At the MACE-MPA-0 (machine-learned potential) level, TaW2N3 in R32 shows a bulk elastic modulus of 444 GPa.
According to DFT-PBEsol, the (100) surface of YNi2B2C in I4/mmm (thickness t = 5.3 Å) has a nearest-neighbor distance averaged over all atoms of 1.819 Å, a vertical distance between the film's topmost and bottommost nuclei of 3.713 Å and a shortest nearest-neighbor distance of 1.451 Å.